Relaxed structures from a DFT study of interstitial C near the interface of SiO2 on 4H-SiC(11-20)

They can include metastable forms and reference structures, such as a clean host or a free molecule. Learned potentials proposed many of the starting structures, and made any amorphous part.

A periodic cell (C81H4O57Si106), relaxed in r2SCAN:
248
Lattice="10.6618 0 0 0 10.0772 0 0.455 0.5969 26.1351" pbc="T T T"
C 8.064 2.126 0.524
Si 2.746 0.159 0.595
C 2.786 2.082 0.577
C 6.377 9.528 0.624
Si 8.076 0.226 0.719
Si 4.53 5.198 0.716
C 4.518 7.086 0.658
C 9.984 7.216 0.669
Si 6.305 7.631 0.662
C 1.014 9.509 0.687
Si 0.982 2.635 0.751
Si 6.29 2.732 0.768
C 0.892 4.53 0.762
C 6.293 4.603 0.812
Si 9.878 5.349 0.768
Si 1.109 7.671 0.827
Si 8.986 2.735 2.132
Si 0.083 0.17 2.19
Si 5.403 0.155 2.16
C 0.086 2.056 2.247
Si 3.659 2.674 2.179
C 3.645 4.56 2.233
C 7.233 7.112 2.214
Si 3.67 7.72 2.236
Si 9.008 7.773 2.196
C 3.623 9.623 2.178
C 8.975 9.66 2.22
C 5.424 2.044 2.256
C 8.992 4.625 2.26
Si 1.87 5.171 2.271
Si 7.213 5.229 2.301
C 1.925 7.046 2.331
Si 2.764 0.173 3.738
C 2.763 2.065 3.736
C 8.103 2.092 3.716
C 0.992 9.614 3.74
C 6.32 9.621 3.72
Si 8.094 0.197 3.752
Si 0.981 2.684 3.783
Si 6.32 2.687 3.779
C 0.985 4.567 3.806
C 6.316 4.578 3.807
Si 4.543 5.205 3.775
Si 9.879 5.219 3.794
C 4.571 7.106 3.763
C 9.881 7.121 3.757
Si 1.001 7.725 3.799
Si 6.343 7.737 3.757
Si 0.106 0.173 5.296
Si 5.436 0.172 5.284
C 0.104 2.064 5.319
C 5.438 2.066 5.315
Si 3.659 2.688 5.289
Si 8.992 2.699 5.287
C 3.661 4.579 5.314
C 8.993 4.587 5.324
Si 1.886 5.208 5.329
Si 7.216 5.214 5.329
C 1.892 7.105 5.33
C 7.224 7.11 5.301
Si 3.67 7.73 5.302
Si 8.996 7.739 5.3
C 3.659 9.619 5.285
C 8.986 9.63 5.292
Si 2.778 0.173 6.835
Si 8.108 0.178 6.838
C 2.776 2.068 6.835
C 8.108 2.073 6.836
C 4.562 7.107 6.838
C 9.892 7.112 6.841
Si 6.338 7.733 6.84
C 0.999 9.622 6.841
C 6.33 9.622 6.83
Si 0.998 2.692 6.859
Si 6.329 2.692 6.854
C 1.003 4.581 6.867
C 6.333 4.582 6.864
Si 4.558 5.211 6.851
Si 9.89 5.215 6.855
Si 1.008 7.733 6.86
C 5.446 2.069 8.397
C 10.776 2.072 8.407
Si 3.667 2.691 8.379
Si 9 2.696 8.385
C 3.676 4.58 8.393
C 9.008 4.585 8.391
Si 1.901 5.213 8.402
Si 7.231 5.214 8.395
C 1.903 7.109 8.395
C 7.234 7.11 8.379
Si 3.68 7.73 8.378
Si 9.01 7.735 8.383
C 3.67 9.619 8.378
C 9 9.624 8.379
Si 5.447 10.251 8.38
Si 10.778 10.254 8.39
C 2.78 2.064 9.913
C 8.113 2.072 9.928
Si 6.336 2.693 9.942
C 1.022 4.584 9.947
C 6.352 4.582 9.938
Si 4.575 5.21 9.931
Si 9.908 5.215 9.923
C 4.581 7.104 9.906
C 9.913 7.111 9.919
Si 1.024 7.736 9.935
Si 6.357 7.734 9.919
C 1.005 9.628 9.934
C 6.337 9.624 9.923
Si 2.784 10.248 9.924
Si 8.116 10.253 9.922
Si 1.006 2.696 9.955
Si 3.665 2.686 11.446
Si 3.703 7.719 11.444
C 5.442 2.073 11.489
C 10.772 2.087 11.522
Si 9.001 2.698 11.467
C 3.695 4.569 11.472
C 9.033 4.586 11.46
Si 1.928 5.216 11.485
Si 7.254 5.214 11.469
C 1.927 7.111 11.469
C 7.276 7.112 11.45
Si 9.049 7.742 11.464
C 3.675 9.61 11.465
C 9.005 9.629 11.459
Si 5.441 10.257 11.466
Si 10.782 10.264 11.484
C 2.739 2.042 12.932
C 4.651 7.044 12.922
C 8.085 2.054 12.999
Si 6.332 2.695 13.046
C 6.382 4.579 13.027
Si 4.6 5.167 13.018
Si 9.956 5.238 12.976
C 9.96 7.121 13.008
Si 6.387 7.747 12.97
Si 1.081 7.75 13.028
C 1.003 9.627 13.022
C 6.307 9.636 13.001
Si 2.771 10.238 13.007
Si 8.086 10.234 12.996
Si 1.02 2.732 13.078
C 1.087 4.63 13.062
Si 8.975 2.738 14.447
Si 3.877 7.686 14.437
Si 3.573 2.601 14.458
C 9.047 4.617 14.483
Si 7.301 5.311 14.499
C 7.274 7.172 14.518
Si 9.033 7.709 14.536
C 3.731 9.528 14.504
C 8.995 9.565 14.476
Si 10.702 10.225 14.527
C 5.363 2.044 14.577
C 10.718 2.042 14.602
C 3.735 4.506 14.612
Si 2 5.334 14.62
C 2.086 7.215 14.562
Si 5.46 10.226 14.601
H 8.501 9.941 15.38
H 2.875 2.088 15.652
O 0.968 5.053 15.846
O 4.796 7.279 15.776
O 3.069 9.49 15.831
O 5.487 2.698 15.889
O 6.465 5.011 15.867
Si 10.021 5.315 15.927
O 9.719 6.928 15.858
O 0.566 9.476 15.881
O 6.221 9.48 15.86
O 8.434 2.349 15.963
O 0.322 2.432 16.016
Si 5.018 4.291 16.001
Si 6.34 7.835 16.018
Si 1.792 8.421 15.992
Si 9.658 2.806 16.956
O 9.592 4.428 17.229
O 1.673 7.648 17.396
O 4.451 4.631 17.458
O 7.055 7.529 17.464
O 9.614 2.056 18.351
Si 4.703 4.282 19.006
Si 1.843 7.779 18.994
Si 7.307 8.091 18.993
O 3.422 8.075 19.194
O 8.764 8.805 19.162
O 6.009 9.034 19.217
O 4.019 2.873 19.308
O 6.274 4.232 19.366
O 0.76 8.861 19.534
O 3.924 10.468 19.607
O 1.588 6.405 19.822
Si 9.397 2.124 19.947
O 4.01 5.399 19.92
Si 4.534 9.024 19.869
Si 3.383 1.736 20.228
O 1.777 1.867 20.222
O 7.31 7.029 20.211
Si 9.98 9.208 20.191
O 7.87 2.423 20.336
O 9.831 0.695 20.509
O 10.317 3.255 20.647
Si 6.966 3.691 20.733
Si 2.667 5.65 20.775
Si 1.114 2.934 21.249
O 2.033 4.263 21.288
O 7.828 4.855 21.433
O 4.662 8.633 21.429
Si 7.335 6.368 21.692
O 9.938 8.56 21.681
O 3.742 1.797 21.799
O 5.827 3.283 21.784
O 3.166 6.54 22.042
O 5.827 6.422 22.292
Si 4.519 7.364 22.417
Si 5.007 2.234 22.678
O 1.026 2.304 22.751
C 0.448 6.089 22.777
O 8.321 7.016 22.816
O 5.88 0.934 22.997
Si 9.094 8.441 23.072
O 7.932 9.565 23.177
O 0.677 6.503 23.801
O 8.039 2.035 23.933
O 4.432 7.914 23.925
Si 7.155 0.674 23.951
O 4.521 2.92 24.044
O 10.015 3.737 24.035
Si 0.837 3.101 24.143
O 2.194 4.005 24.33
O 7.553 4.559 24.427
Si 8.613 3.306 24.751
Si 3.607 3.671 25.121
Si 10.185 8.963 25.26
Si 3.943 8.36 25.38
O 0.899 9.918 25.439
O 6.424 10.493 25.402
O 4.274 5.106 25.53
Si 7.721 5.789 25.502
O 7.419 7.419 25.465
O 3.839 9.998 25.467
O 9.097 10.158 25.518
O 0.736 2.431 25.62
H 5.977 2.891 25.74
O 9.329 5.616 25.675
O 2.457 7.741 25.678
H 1.874 5.527 26.028

A periodic cell (C81H4O57Si106), relaxed in r2SCAN:
248
Lattice="10.6618 0 0 0 10.0772 0 0.455 0.5969 26.1351" pbc="T T T"
C 8.138 2.145 0.53
Si 2.866 0.196 0.645
C 2.863 2.116 0.585
C 4.575 7.126 0.645
Si 6.371 2.814 0.727
C 6.407 4.694 0.692
Si 4.631 5.226 0.672
Si 6.368 7.705 0.719
C 6.448 9.584 0.673
Si 8.149 0.264 0.756
Si 1.062 2.689 0.799
C 0.976 4.584 0.78
Si 9.954 5.406 0.752
C 10.09 7.289 0.762
C 1.159 9.578 0.845
Si 1.211 7.725 0.948
Si 9.051 2.783 2.132
Si 5.49 0.223 2.185
C 5.506 2.112 2.243
Si 3.74 2.723 2.18
C 3.729 4.604 2.214
C 9.058 4.676 2.241
Si 7.275 5.279 2.238
C 3.73 9.664 2.212
Si 0.168 0.231 2.273
C 0.151 2.112 2.284
Si 1.954 5.209 2.288
C 7.299 7.163 2.251
Si 3.758 7.757 2.255
Si 9.074 7.822 2.252
C 9.057 9.708 2.256
C 2.025 7.076 2.406
C 2.827 2.106 3.736
C 8.164 2.138 3.721
C 6.392 9.668 3.741
Si 2.836 0.213 3.757
Si 8.16 0.245 3.776
Si 1.044 2.729 3.807
Si 6.383 2.738 3.773
C 1.047 4.608 3.817
C 6.385 4.624 3.778
Si 4.613 5.243 3.765
Si 9.935 5.258 3.793
C 4.644 7.143 3.78
C 9.945 7.159 3.796
Si 1.065 7.763 3.847
Si 6.41 7.78 3.782
C 1.063 9.654 3.798
Si 0.16 0.209 5.329
Si 5.492 0.212 5.292
C 0.153 2.1 5.334
C 5.491 2.105 5.31
Si 3.712 2.725 5.289
Si 9.041 2.736 5.293
C 3.715 4.615 5.308
C 9.043 4.622 5.323
Si 1.939 5.243 5.34
Si 7.267 5.25 5.317
C 7.279 7.146 5.323
Si 3.726 7.764 5.313
Si 9.049 7.774 5.326
C 3.718 9.653 5.301
C 9.041 9.666 5.315
C 1.948 7.138 5.366
Si 2.819 0.202 6.841
Si 8.147 0.208 6.849
C 2.816 2.097 6.832
C 8.146 2.103 6.839
Si 4.599 5.24 6.849
C 4.605 7.135 6.847
C 6.372 9.652 6.84
Si 1.037 2.721 6.868
Si 6.369 2.723 6.852
C 1.042 4.609 6.873
C 6.374 4.612 6.856
Si 9.928 5.244 6.861
C 9.934 7.141 6.864
Si 1.048 7.762 6.881
Si 6.379 7.763 6.85
C 1.042 9.65 6.866
Si 5.474 0.198 8.38
Si 10.804 0.201 8.4
C 5.473 2.093 8.392
C 10.801 2.094 8.41
Si 3.695 2.714 8.375
Si 9.026 2.719 8.389
C 3.704 4.603 8.388
C 9.034 4.607 8.394
Si 1.928 5.235 8.408
Si 7.258 5.237 8.394
C 1.932 7.131 8.41
C 7.263 7.132 8.388
Si 3.708 7.753 8.379
Si 9.037 7.758 8.395
C 3.699 9.642 8.382
C 9.027 9.647 8.39
C 2.795 2.081 9.903
C 8.127 2.088 9.93
Si 6.351 2.71 9.939
C 1.035 4.599 9.947
C 6.366 4.598 9.936
Si 4.59 5.226 9.927
Si 9.922 5.231 9.93
C 4.598 7.12 9.904
C 9.928 7.127 9.932
Si 1.037 7.752 9.938
Si 6.372 7.75 9.917
C 1.02 9.644 9.942
C 6.353 9.64 9.924
Si 2.798 10.265 9.919
Si 8.13 10.27 9.925
Si 1.02 2.712 9.954
Si 3.67 2.697 11.435
C 7.279 7.12 11.446
Si 3.703 7.73 11.428
C 5.447 2.083 11.484
C 10.773 2.097 11.517
Si 9.004 2.708 11.472
C 3.695 4.579 11.463
C 9.033 4.596 11.465
Si 1.927 5.226 11.484
Si 7.256 5.224 11.471
C 1.927 7.12 11.467
Si 9.049 7.751 11.468
C 3.678 9.62 11.46
C 9.007 9.639 11.464
Si 5.444 10.268 11.458
Si 10.782 10.275 11.481
C 2.73 2.046 12.911
C 4.643 7.047 12.897
C 8.084 2.058 13.009
Si 6.328 2.698 13.044
C 6.371 4.581 13.028
Si 4.59 5.169 13.008
Si 9.937 5.24 12.987
C 9.942 7.123 13.018
Si 6.377 7.748 12.95
Si 1.061 7.754 13.013
C 0.991 9.63 13.018
C 6.3 9.639 12.992
Si 2.756 10.244 12.99
Si 8.079 10.238 12.996
Si 1.013 2.736 13.068
C 1.07 4.632 13.056
Si 3.558 2.597 14.435
Si 3.832 7.688 14.383
Si 8.968 2.734 14.466
C 9.017 4.613 14.503
Si 7.259 5.3 14.52
C 2.057 7.211 14.526
C 7.245 7.16 14.499
Si 9.006 7.705 14.544
C 3.705 9.529 14.481
C 8.976 9.562 14.48
Si 10.688 10.223 14.52
C 5.347 2.043 14.566
C 10.717 2.043 14.598
C 3.708 4.502 14.588
Si 1.976 5.331 14.603
Si 5.435 10.227 14.579
H 8.484 9.945 15.382
H 2.863 2.081 15.63
O 4.718 7.258 15.722
O 0.946 5.059 15.834
O 3.043 9.478 15.811
O 6.175 9.461 15.838
O 5.456 2.69 15.885
O 6.384 5.014 15.881
Si 9.999 5.307 15.938
O 9.674 6.919 15.877
Si 6.253 7.812 15.938
O 0.546 9.469 15.876
O 8.46 2.329 15.995
O 0.349 2.423 16.01
Si 4.942 4.273 16.002
Si 1.767 8.406 15.951
Si 9.701 2.782 16.971
O 9.608 4.404 17.247
O 1.618 7.569 17.313
O 4.217 4.523 17.422
O 6.864 7.425 17.384
O 9.728 2.015 18.366
Si 1.629 7.604 18.917
Si 6.952 7.918 18.917
Si 4.366 4.081 18.962
O 5.73 8.958 19.146
O 5.951 3.963 19.236
O 8.445 8.472 19.194
O 3.703 2.663 19.282
O 3.195 7.85 19.258
O 0.485 8.65 19.393
O 3.568 10.264 19.64
O 1.3 6.211 19.688
Si 9.265 1.893 19.905
Si 4.283 8.865 19.866
O 7.688 2.182 20.044
O 3.676 5.145 19.954
O 6.639 6.723 19.959
Si 9.718 8.924 20.099
Si 3.144 1.558 20.301
O 1.546 1.746 20.364
O 9.57 10.488 20.408
Si 6.731 3.364 20.515
Si 2.321 5.529 20.756
O 10.014 2.946 20.873
O 7.481 4.624 21.199
Si 0.868 2.788 21.396
O 1.608 4.226 21.371
Si 6.642 5.975 21.368
O 4.505 8.457 21.416
O 9.688 8.19 21.539
O 5.677 2.95 21.628
O 3.621 1.555 21.85
O 2.723 6.549 21.971
O 5.238 6.023 22.142
O 7.588 6.828 22.396
Si 4.144 7.219 22.395
Si 4.917 2.019 22.688
O 1.006 2.182 22.894
O 5.887 0.794 23.047
Si 9.191 8.416 23.055
O 8.056 9.55 23.196
C 8.21 6.876 23.513
O 8.109 1.975 23.926
O 4.276 7.798 23.895
Si 7.212 0.63 23.972
O 4.52 2.848 24.004
O 10.063 3.747 24.037
O 10.487 8.578 23.979
Si 0.879 3.119 24.207
O 2.249 4.009 24.324
O 7.616 4.449 24.443
Si 8.675 3.254 24.758
Si 3.674 3.667 25.109
Si 7.878 5.927 25.225
Si 3.956 8.369 25.383
O 6.499 10.487 25.432
O 4.351 5.105 25.494
Si 10.418 9.113 25.493
O 3.882 10.013 25.475
O 9.467 5.707 25.614
O 7.557 7.602 25.558
O 1.05 10.094 25.632
O 9.197 10.17 25.571
O 0.769 2.506 25.696
H 6.033 2.897 25.743
O 2.467 7.794 25.742
H 1.97 5.559 26.045

A periodic cell (C81H4O57Si106, charge +1, net moment 1 μB), relaxed in r2SCAN:
248
Lattice="10.6618 0 0 0 10.0772 0 0.455 0.5969 26.1351" pbc="T T T"
C 8.152 2.131 0.53
Si 2.889 0.161 0.642
C 2.878 2.078 0.593
C 4.598 7.076 0.639
C 6.477 9.524 0.624
Si 8.163 0.237 0.739
Si 4.616 5.183 0.716
Si 6.392 7.63 0.667
Si 1.075 2.641 0.791
Si 6.376 2.734 0.78
C 0.988 4.54 0.793
C 6.386 4.605 0.829
Si 9.979 5.354 0.824
C 10.119 7.242 0.809
C 1.179 9.535 0.829
Si 1.259 7.682 0.949
Si 5.503 0.157 2.181
Si 3.744 2.673 2.197
Si 9.068 2.74 2.158
C 3.733 4.556 2.241
C 7.31 7.116 2.23
C 3.74 9.617 2.208
C 9.066 9.673 2.24
Si 0.183 0.191 2.27
C 5.509 2.044 2.262
C 0.166 2.069 2.278
C 9.071 4.631 2.285
Si 1.963 5.163 2.312
Si 7.291 5.231 2.329
Si 3.78 7.715 2.259
Si 9.076 7.787 2.285
C 2.045 7.031 2.41
C 2.835 2.064 3.744
C 8.173 2.097 3.728
C 6.404 9.623 3.735
Si 2.848 0.172 3.763
Si 8.17 0.207 3.779
Si 1.054 2.688 3.815
Si 6.39 2.689 3.796
C 1.057 4.569 3.831
C 6.389 4.578 3.823
Si 4.619 5.203 3.794
Si 9.951 5.218 3.831
C 4.657 7.102 3.783
C 9.957 7.122 3.807
Si 6.419 7.739 3.783
C 1.073 9.615 3.79
Si 1.08 7.727 3.855
Si 0.169 0.175 5.332
Si 5.499 0.173 5.298
C 0.161 2.065 5.334
C 5.497 2.065 5.319
Si 3.718 2.688 5.303
Si 9.05 2.7 5.309
C 3.721 4.578 5.322
C 9.051 4.586 5.343
C 7.288 7.11 5.321
Si 3.734 7.729 5.321
Si 9.056 7.742 5.342
C 3.726 9.617 5.3
C 9.049 9.632 5.311
Si 1.948 5.208 5.358
Si 7.275 5.213 5.353
C 1.957 7.103 5.368
Si 2.825 0.172 6.847
C 2.821 2.066 6.836
C 8.151 2.072 6.843
C 4.612 7.104 6.849
C 6.378 9.62 6.839
Si 8.153 0.179 6.854
Si 1.044 2.692 6.876
Si 6.375 2.692 6.866
C 1.048 4.579 6.881
C 6.379 4.58 6.874
Si 4.605 5.21 6.866
Si 9.937 5.215 6.88
C 9.941 7.111 6.869
Si 1.055 7.733 6.888
Si 6.385 7.733 6.856
C 1.048 9.62 6.863
C 5.477 2.067 8.396
C 10.806 2.069 8.409
Si 3.7 2.689 8.383
Si 9.031 2.695 8.397
C 3.708 4.577 8.395
C 9.039 4.582 8.401
Si 1.934 5.211 8.418
Si 7.264 5.212 8.409
C 1.938 7.106 8.411
C 7.269 7.107 8.387
Si 3.713 7.729 8.383
Si 9.042 7.734 8.402
C 3.704 9.616 8.382
C 9.032 9.623 8.389
Si 5.478 10.25 8.385
Si 0.146 10.254 8.402
C 2.798 2.061 9.905
C 8.13 2.068 9.929
Si 6.355 2.69 9.946
C 1.039 4.579 9.95
C 6.37 4.578 9.941
Si 4.595 5.207 9.935
Si 9.927 5.212 9.937
C 4.602 7.1 9.902
C 9.932 7.107 9.932
Si 1.04 7.733 9.94
Si 6.375 7.731 9.919
C 1.023 9.625 9.939
C 6.356 9.62 9.922
Si 2.8 10.246 9.922
Si 8.132 10.251 9.926
Si 1.024 2.693 9.958
Si 3.673 2.682 11.439
C 7.282 7.105 11.443
Si 3.704 7.715 11.425
C 5.449 2.068 11.485
C 10.775 2.083 11.513
Si 9.006 2.694 11.472
C 3.698 4.563 11.465
C 9.036 4.581 11.465
Si 1.931 5.212 11.486
Si 7.259 5.209 11.475
C 1.929 7.106 11.464
Si 9.05 7.738 11.467
C 3.679 9.605 11.458
C 9.008 9.625 11.461
Si 5.444 10.254 11.458
Si 10.783 10.262 11.479
C 2.732 2.037 12.913
C 4.643 7.035 12.889
Si 6.376 7.739 12.945
C 8.083 2.05 13.005
Si 6.328 2.689 13.047
C 6.373 4.57 13.027
Si 4.592 5.159 13.01
Si 9.942 5.233 12.983
C 9.942 7.115 13.013
Si 1.058 7.746 13.008
C 0.99 9.622 13.014
C 6.3 9.63 12.989
Si 2.756 10.236 12.989
Si 8.078 10.23 12.993
Si 1.016 2.728 13.064
C 1.073 4.623 13.054
Si 3.558 2.592 14.441
Si 3.825 7.681 14.368
Si 8.97 2.733 14.456
C 9.023 4.613 14.494
Si 7.267 5.294 14.51
C 2.052 7.206 14.517
C 7.244 7.153 14.49
Si 9.002 7.707 14.536
C 3.705 9.522 14.476
C 8.975 9.561 14.476
Si 10.685 10.223 14.514
C 5.347 2.039 14.572
C 10.717 2.042 14.588
C 3.71 4.497 14.591
Si 1.979 5.326 14.6
Si 5.432 10.222 14.577
H 8.482 9.941 15.379
H 2.859 2.074 15.632
O 4.704 7.239 15.701
O 0.947 5.069 15.832
O 6.169 9.447 15.83
O 3.045 9.468 15.806
O 5.45 2.689 15.892
O 6.401 5.006 15.873
Si 10.001 5.324 15.925
O 9.672 6.932 15.87
Si 6.233 7.797 15.917
Si 1.761 8.404 15.938
O 0.547 9.475 15.87
O 8.462 2.338 15.988
O 0.351 2.439 15.993
Si 4.954 4.279 16
Si 9.705 2.816 16.946
O 9.601 4.433 17.235
O 1.592 7.573 17.306
O 4.268 4.583 17.427
O 6.785 7.412 17.385
O 9.751 2.085 18.358
Si 6.921 8.152 18.805
O 8.34 8.956 18.794
Si 1.537 7.752 18.897
Si 4.39 4.248 18.992
O 5.605 9.075 19.032
O 0.405 8.884 19.224
O 4.028 2.716 19.291
O 3.101 7.96 19.277
O 5.933 4.425 19.427
O 3.415 10.372 19.626
O 1.145 6.451 19.79
Si 4.196 9.002 19.822
Si 9.593 9.216 19.787
Si 9.236 2.113 19.88
O 3.434 5.182 19.881
O 7.688 2.533 19.978
O 6.931 7.117 20.037
Si 3.232 1.73 20.264
O 1.674 2.132 20.288
O 9.496 0.617 20.405
Si 6.785 3.705 20.597
Si 2.209 5.715 20.781
O 10.029 3.119 20.852
O 9.337 8.295 21.098
O 7.596 4.926 21.284
Si 0.879 3.002 21.383
Si 6.799 6.317 21.421
O 4.488 8.64 21.379
O 1.475 4.493 21.529
O 3.737 1.686 21.802
O 5.83 3.153 21.752
O 5.279 6.2 21.956
O 2.74 6.716 21.959
Si 4.19 7.354 22.322
Si 8.603 8.274 22.492
O 7.504 7.157 22.62
Si 5.023 2.119 22.662
O 1.013 2.269 22.834
O 5.983 0.853 22.968
O 8.202 9.614 23.22
O 9.965 7.464 23.277
Si 7.26 0.684 23.942
O 8.127 2.051 23.933
O 4.327 7.844 23.861
O 4.576 2.812 24.044
O 10.101 3.81 24.077
Si 0.909 3.14 24.193
C 10.649 7.904 24.171
O 2.294 4.001 24.342
O 7.666 4.596 24.441
Si 8.701 3.326 24.76
Si 3.707 3.633 25.123
Si 3.995 8.341 25.363
O 6.542 10.468 25.383
O 4.392 5.065 25.521
Si 7.82 5.804 25.539
O 7.522 7.433 25.465
O 3.919 9.982 25.482
O 9.218 10.136 25.534
Si 10.418 9.077 25.589
O 1.063 10.039 25.595
O 0.796 2.472 25.664
H 6.075 2.898 25.738
O 9.44 5.704 25.703
O 2.504 7.757 25.736
H 1.971 5.53 26.057

A periodic cell (C81H4O57Si106, charge +1, net moment 1 μB), relaxed in r2SCAN:
248
Lattice="10.6618 0 0 0 10.0772 0 0.455 0.5969 26.1351" pbc="T T T"
C 8.109 2.118 0.516
Si 2.823 0.161 0.617
C 2.831 2.079 0.583
C 6.42 9.524 0.621
Si 8.11 0.224 0.719
Si 4.574 5.187 0.72
C 4.56 7.079 0.655
Si 6.348 7.627 0.669
Si 1.027 2.632 0.768
Si 6.331 2.727 0.772
C 0.942 4.532 0.776
C 6.344 4.6 0.819
Si 9.932 5.338 0.794
C 10.068 7.215 0.768
C 1.106 9.51 0.763
Si 1.209 7.663 0.906
Si 9.028 2.728 2.144
Si 0.136 0.177 2.234
Si 5.45 0.154 2.174
Si 3.701 2.669 2.19
C 3.692 4.553 2.238
C 7.276 7.109 2.222
C 3.68 9.617 2.192
C 9.021 9.66 2.216
C 5.467 2.04 2.256
C 0.127 2.056 2.259
C 9.031 4.62 2.264
Si 1.92 5.158 2.296
Si 7.252 5.225 2.317
Si 3.733 7.714 2.257
Si 9.044 7.772 2.265
C 1.996 7.03 2.383
C 2.799 2.06 3.739
C 8.139 2.089 3.718
C 6.363 9.617 3.725
Si 2.807 0.169 3.754
Si 8.132 0.198 3.764
Si 1.019 2.68 3.801
Si 6.355 2.683 3.789
C 1.022 4.561 3.818
C 6.354 4.573 3.815
Si 4.583 5.199 3.789
Si 9.916 5.211 3.813
C 4.619 7.1 3.777
C 9.922 7.114 3.79
Si 1.043 7.72 3.836
Si 6.383 7.734 3.776
C 1.033 9.608 3.764
Si 0.138 0.169 5.317
Si 5.468 0.169 5.293
C 0.133 2.059 5.326
C 5.468 2.061 5.315
Si 3.689 2.684 5.299
Si 9.022 2.694 5.299
C 3.692 4.574 5.318
C 9.023 4.58 5.331
Si 1.918 5.203 5.347
Si 7.246 5.208 5.344
C 7.258 7.105 5.312
Si 3.704 7.725 5.317
Si 9.027 7.735 5.329
C 3.693 9.613 5.292
C 9.018 9.625 5.298
C 1.927 7.099 5.352
Si 2.802 0.168 6.843
Si 8.13 0.174 6.847
C 2.799 2.062 6.835
C 8.13 2.067 6.838
C 4.588 7.101 6.845
C 6.355 9.616 6.834
Si 1.022 2.686 6.87
Si 6.353 2.687 6.862
C 1.026 4.575 6.874
C 6.357 4.576 6.869
Si 4.582 5.206 6.862
Si 9.914 5.21 6.87
C 9.917 7.107 6.858
Si 1.032 7.728 6.879
Si 6.362 7.728 6.852
C 1.024 9.616 6.852
C 5.462 2.064 8.396
C 10.791 2.066 8.408
Si 3.684 2.686 8.383
Si 9.016 2.691 8.392
C 3.692 4.574 8.394
C 9.023 4.579 8.396
Si 1.917 5.207 8.413
Si 7.248 5.209 8.405
C 1.921 7.103 8.404
C 7.252 7.104 8.384
Si 3.697 7.725 8.384
Si 9.026 7.73 8.397
C 3.687 9.613 8.38
C 9.016 9.619 8.383
Si 5.463 10.246 8.385
Si 10.793 10.25 8.398
C 2.789 2.058 9.909
C 8.121 2.066 9.928
Si 6.345 2.688 9.946
C 1.03 4.577 9.949
C 6.36 4.576 9.941
Si 4.585 5.204 9.935
Si 9.917 5.209 9.932
C 4.591 7.098 9.906
C 9.922 7.105 9.927
Si 1.032 7.73 9.94
Si 6.366 7.728 9.922
C 1.013 9.622 9.937
C 6.346 9.618 9.923
Si 2.792 10.243 9.924
Si 8.123 10.248 9.925
Si 1.015 2.69 9.958
Si 3.668 2.68 11.444
C 7.278 7.105 11.448
Si 3.702 7.713 11.436
C 5.445 2.067 11.488
C 10.773 2.081 11.518
Si 9.003 2.692 11.471
C 3.695 4.562 11.468
C 9.033 4.58 11.464
Si 1.928 5.21 11.488
Si 7.256 5.208 11.475
C 1.927 7.104 11.467
Si 9.048 7.736 11.468
C 3.677 9.603 11.461
C 9.006 9.622 11.461
Si 5.442 10.252 11.464
Si 10.781 10.259 11.483
C 2.735 2.035 12.922
C 4.646 7.036 12.907
C 8.083 2.048 13.002
Si 6.329 2.689 13.048
C 6.376 4.571 13.03
Si 4.595 5.159 13.014
Si 9.947 5.231 12.982
C 9.95 7.114 13.013
Si 1.069 7.744 13.018
Si 6.381 7.74 12.96
C 0.996 9.62 13.019
C 6.303 9.63 12.997
Si 2.763 10.233 12.998
Si 8.082 10.228 12.996
Si 1.017 2.726 13.071
C 1.078 4.622 13.059
Si 3.563 2.593 14.45
Si 3.851 7.68 14.403
Si 8.971 2.731 14.451
C 9.032 4.611 14.492
Si 7.281 5.299 14.51
C 2.069 7.207 14.538
C 7.258 7.159 14.507
Si 9.016 7.704 14.538
C 3.718 9.522 14.489
C 8.984 9.559 14.477
Si 10.693 10.219 14.522
C 5.353 2.04 14.578
C 10.717 2.038 14.595
C 3.719 4.499 14.599
Si 1.986 5.326 14.61
Si 5.445 10.223 14.591
H 8.491 9.938 15.38
H 2.864 2.08 15.643
O 4.747 7.258 15.742
O 0.956 5.059 15.841
O 3.055 9.478 15.817
O 6.193 9.462 15.848
O 5.465 2.696 15.893
O 6.425 5.012 15.876
Si 10.01 5.315 15.928
O 9.693 6.926 15.869
O 0.554 9.468 15.879
O 8.446 2.338 15.975
O 0.337 2.432 16.004
Si 4.978 4.287 15.998
Si 6.283 7.814 15.967
Si 1.777 8.409 15.959
Si 9.681 2.806 16.947
O 9.597 4.424 17.235
O 1.649 7.6 17.346
O 4.332 4.615 17.435
O 6.918 7.474 17.431
O 9.682 2.058 18.349
Si 1.725 7.774 18.938
Si 7.134 8.122 18.9
Si 4.52 4.266 18.988
O 8.591 8.854 18.975
O 5.841 9.071 19.147
O 3.304 7.998 19.227
O 4 2.784 19.287
O 6.088 4.325 19.367
O 0.634 8.915 19.357
O 3.65 10.403 19.629
O 1.364 6.465 19.832
Si 4.387 9.013 19.85
Si 9.297 2.108 19.908
O 3.705 5.284 19.92
Si 9.833 9.217 19.959
O 7.74 2.43 20.14
O 7.157 7.086 20.142
Si 3.271 1.733 20.239
O 1.684 2.008 20.248
O 9.664 0.65 20.469
Si 6.848 3.669 20.633
O 10.13 3.194 20.76
Si 2.421 5.697 20.8
Si 0.962 2.979 21.319
O 7.711 4.845 21.326
O 1.698 4.409 21.433
O 9.723 8.407 21.38
O 4.598 8.637 21.412
Si 7.088 6.305 21.546
O 5.79 3.221 21.747
O 3.69 1.764 21.802
O 2.961 6.636 22.019
O 5.586 6.307 22.14
Si 4.369 7.359 22.375
Si 4.973 2.193 22.658
O 8.005 7.012 22.706
Si 8.826 8.364 22.68
O 0.997 2.287 22.797
O 5.888 0.907 22.973
O 8.026 9.622 23.169
C 10.818 7.008 23.843
Si 7.157 0.705 23.936
O 8.066 2.042 23.928
O 4.408 7.881 23.903
O 4.537 2.881 24.041
O 10.101 8.136 23.975
O 10.046 3.782 24.059
Si 0.865 3.135 24.166
O 2.234 4.016 24.339
O 7.606 4.58 24.435
Si 8.648 3.314 24.749
Si 3.647 3.662 25.123
Si 3.979 8.349 25.378
O 6.472 10.475 25.387
O 4.331 5.09 25.528
Si 7.764 5.8 25.519
O 7.468 7.431 25.461
O 0.966 9.961 25.514
O 3.879 9.989 25.472
O 9.129 10.09 25.505
O 0.764 2.448 25.636
Si 10.307 9.017 25.559
H 6.024 2.894 25.734
O 9.392 5.697 25.664
O 2.485 7.749 25.706
H 1.918 5.528 26.038
